| compound | space group | functional | atomic volume [Å^3/atom] |
|---|---|---|---|
| monoclinic GaRbSb₂ | P2₁/m | r2SCAN+rVV10 | 34.6 |